DFT results

## S substituting for Ir at the Σ3 (112)[1-10] symmetric tilt grain boundary in CsCl-type IrAl, one solute atom per 0.88 nm²
r2SCAN meta-GGA results
remark: not checked against measurements
energy change on moving the solute from a substitutional site in bulk IrAl to the most stable segregation site: -1.17 eV